compound & space group & case & theory & remark & result \\
\hline
monoclinic Ba$_2$O$_6$PbPt$_2$Sr & Cm & +1.6% isotropic strain within the (010) plane & r²SCAN & - & E$_{strained}$ − E$_{unstrained}$ 4.746 meV per atom; mean biaxial stress (tension positive) 2.737 GPa \\
CuPbAsO4 & P-1 & -1.5% biaxial strain in the (001) plane & PET-OMat-S (machine-learned potential) & - & E$_{strained}$ − E$_{unstrained}$ 1.688 meV per atom; mean biaxial stress (tension positive) -1.076 GPa \\
cubic Pt (platinum) & Fm$\bar{3}$m & +2.25% isotropic strain within the (111) plane & MEAM (force field) & - & E$_{strained}$ − E$_{unstrained}$ 14.58 meV per atom; mean biaxial stress (tension positive) 6.562 GPa \\
tetragonal BaSSe$_2$ & P$\bar{4}$2$_1$m & -2% strain applied along the [100] axis & mBEEF & - & E$_{strained}$ − E$_{unstrained}$ 0.903 meV per atom; axial stress under uniaxial loading (tensile positive) -0.512 GPa \\
Si & Ia-3 & -2.4% biaxial strain in the (001) plane, other dimensions held & PET-MAD-S 1.6 (machine-learned potential) & - & E$_{strained}$ − E$_{unstrained}$ 14.71 meV per atom; mean biaxial stress (tension positive) -5.629 GPa \\
monoclinic N$_6$Zn & C2 & -1.6% isotropic strain within the (001) plane & PBEsol & - & E$_{strained}$ − E$_{unstrained}$ 1.034 meV per atom; mean biaxial stress (tension positive) -0.732 GPa \\
CuAu-ordered copper indium sulfide & P$\bar{4}$m2 & +1% isotropic strain within the (001) plane & PBEsol & - & E$_{strained}$ − E$_{unstrained}$ 0.975 meV per atom; mean biaxial stress (tension positive) 0.761 GPa \\
rock-salt magnesium oxide & - & +2.4% isotropic strain within the (110) plane & r²SCAN & - & E$_{strained}$ − E$_{unstrained}$ 12.40 meV per atom; mean biaxial stress (tension positive) 9.075 GPa \\
rutile tin dioxide & P4$_2$/mnm & -4.5% strain applied along the [110] axis & PET-OMAD-S (machine-learned potential) & - & E$_{strained}$ − E$_{unstrained}$ 26.95 meV per atom; axial stress under uniaxial loading (tensile positive) -16.27 GPa \\
MnSiO3 & R-3 & +1.6% biaxial strain in the (0001) plane, other dimensions held & rigid-ion Morse (force field) & - & E$_{strained}$ − E$_{unstrained}$ 6.093 meV per atom; mean biaxial stress (tension positive) 5.746 GPa \\
tetragonal AlIn$_2$Mg & I$\bar{4}$m2 & -1.5% isotropic strain within the (001) plane & TM & doubtful & E$_{strained}$ − E$_{unstrained}$ 2.340 meV per atom \\
orthorhombic ordered Si$_{0.5}$Sn$_{0.5}$ & Fmmm & +0.8% isotropic strain within the (010) plane & PBEsol & - & E$_{strained}$ − E$_{unstrained}$ 1.057 meV per atom; mean biaxial stress (tension positive) 0.762 GPa \\
Hf2N2S & Immm & -2.4% uniaxial strain along [010] & r²SCAN & - & E$_{strained}$ − E$_{unstrained}$ 7.570 meV per atom; axial stress under uniaxial loading (tensile positive) -6.002 GPa \\
calcium metagermanate perovskite & Pnma & -2.25% biaxial (100) strain at constant perpendicular cell length & r2SCAN+D3(BJ) & - & E$_{strained}$ − E$_{unstrained}$ 17.19 meV per atom; mean biaxial stress (tension positive) -12.60 GPa \\
K3P & P63/mmc & +3.6% biaxial strain in the (0001) plane & PBEsol & - & E$_{strained}$ − E$_{unstrained}$ 9.677 meV per atom; mean biaxial stress (tension positive) 1.185 GPa \\
tetragonal Cl$_5$Fr$_2$NbSe & I4mm & +3% strain applied along the [001] axis & PBEsol & - & E$_{strained}$ − E$_{unstrained}$ 0.915 meV per atom; axial stress under uniaxial loading (tensile positive) 0.316 GPa \\
trigonal AsB$_4$N$_3$ & P3m1 & +2.4% biaxial (0001) strain at constant perpendicular cell length & GFN1-xTB (tight binding) & - & E$_{strained}$ − E$_{unstrained}$ 18.19 meV per atom; mean biaxial stress (tension positive) 14.99 GPa \\
rhombohedral Al$_2$In$_3$P$_2$Sb$_3$ & R3m & +1.5% strain applied along the [1$\bar{1}$00] axis & PET-OMat-S (machine-learned potential) & - & E$_{strained}$ − E$_{unstrained}$ 1.037 meV per atom; axial stress under uniaxial loading (tensile positive) 0.766 GPa \\
α-bismuth telluride & - & +3% strain applied along the [11$\bar{2}$0] axis & LDA & - & E$_{strained}$ − E$_{unstrained}$ 4.329 meV per atom; axial stress under uniaxial loading (tensile positive) 1.394 GPa \\
rhombohedral Al$_3$As$_2$InSb$_2$ & R3m & +3% biaxial (0001) strain at constant perpendicular cell length & PBEsol & - & E$_{strained}$ − E$_{unstrained}$ 19.91 meV per atom; mean biaxial stress (tension positive) 3.643 GPa \\
tetragonal Ag$_2$Cu$_2$Te$_4$Ti & I$\bar{4}$2m & -0.75% isotropic strain within the (001) plane & r2SCAN+rVV10 & - & E$_{strained}$ − E$_{unstrained}$ 0.584 meV per atom; mean biaxial stress (tension positive) -0.482 GPa \\
chalcopyrite magnesium silicon phosphide & - & +2% strain applied along the [110] axis & r²SCAN & - & E$_{strained}$ − E$_{unstrained}$ 2.127 meV per atom; axial stress under uniaxial loading (tensile positive) 1.622 GPa \\
orthorhombic SiTe (silicon monotelluride) & Cmc2$_1$ & -1% isotropic strain within the (010) plane & rVV10 & - & E$_{strained}$ − E$_{unstrained}$ 1.613 meV per atom; mean biaxial stress (tension positive) -0.860 GPa \\
tetragonal AsB$_5$N$_2$P$_2$ & I$\bar{4}$m2 & -2% strain applied along the [001] axis & PBEsol & - & E$_{strained}$ − E$_{unstrained}$ 4.672 meV per atom; axial stress under uniaxial loading (tensile positive) -7.640 GPa \\
tetragonal AsBa$_2$ & I4/mmm & -1.5% isotropic strain within the (100) plane & MACE-MPA-0 (machine-learned potential) & - & E$_{strained}$ − E$_{unstrained}$ 3.359 meV per atom; mean biaxial stress (tension positive) -0.940 GPa \\
rhombohedral MoO$_{12}$Y$_6$ & R$\bar{3}$ & +3% strain along [11$\bar{2}$0], no Poisson relaxation & PBEsol & - & E$_{strained}$ − E$_{unstrained}$ 8.194 meV per atom; axial stress under uniaxial loading (tensile positive) 6.317 GPa \\
InGaSeTe & P3m1 & -1% biaxial strain in the (0001) plane & rVV10 & - & E$_{strained}$ − E$_{unstrained}$ 1.436 meV per atom; mean biaxial stress (tension positive) -0.746 GPa \\
zinc-blende ZnSe & - & +4.5% strain along [110], no Poisson relaxation & PBEsol & - & E$_{strained}$ − E$_{unstrained}$ 12.95 meV per atom; axial stress under uniaxial loading (tensile positive) 4.529 GPa \\
cubic PtSiTi & F$\bar{4}$3m & +1% biaxial (001) strain at constant perpendicular cell length & r²SCAN & - & E$_{strained}$ − E$_{unstrained}$ 3.795 meV per atom; mean biaxial stress (tension positive) 3.786 GPa \\
trigonal Lu$_2$O$_2$Te & P$\bar{3}$m1 & -0.5% isotropic strain within the (10$\bar{1}$0) plane & r2SCAN+D4 & - & E$_{strained}$ − E$_{unstrained}$ 0.619 meV per atom; mean biaxial stress (tension positive) -1.129 GPa \\
Heusler ScCu2In & Fm-3m & +1% biaxial strain in the (001) plane & CHGNet 0.3.0 (machine-learned potential) & - & E$_{strained}$ − E$_{unstrained}$ 0.127 meV per atom; mean biaxial stress (tension positive) 0.153 GPa \\
monoclinic ordered MgBr$_{0.5}$I$_{1.5}$ & Pm & -3% strain applied along the [010] axis & r2SCAN+D3(BJ) & - & E$_{strained}$ − E$_{unstrained}$ 4.790 meV per atom; axial stress under uniaxial loading (tensile positive) -1.618 GPa \\